## gaseous V(NtBu)(NEtMe)3
PBE0-D3(BJ) results
shortest V-N distance (centre to ligand): 1.630 Å
longest V-N distance (centre to ligand): 1.874 Å
intrinsic atomic orbital charge on the central V: 1.22 e
Bader charge on the central V: 2.02 e